{"formula": "SiO2(101) (α-cristobalite, single SiOH: 4.9 nm⁻²)", "case": "O atom (in C4H10AlO4; bonded to 2 O) of the adsorbed product of the step O-AlMe(OiPr)* + O3 → O-AlMe(OCMe2-OOOH)* (earlier: AlMe2(OiPr) monomer binds at O-H and loses Me as CH4), coverage 0.61 per nm²", "xc": "r2SCAN ΔSCF on r2SCAN+rVV10 geometries", "remark": "not checked against measurements; the product may have lower forms", "initial-state part of the O 1s shift (relative to O bonded to 2 O in gaseous O3) [eV]": -4.95}
{"formula": "bare Si(100) p(2×2) surface with tilted dimers", "case": "O atom (bonded to C; one of 2 alike) of intact adsorbed CoCp(CO)2, coverage 0.85 per nm²", "xc": "r2SCAN ΔSCF on r2SCAN+rVV10 geometries", "remark": "not checked against measurements; partly dissociated, with a bond stretched by over 18%", "initial-state part of the O 1s shift (relative to O bonded to C in gaseous CoCp(CO)2) [eV]": 1.23}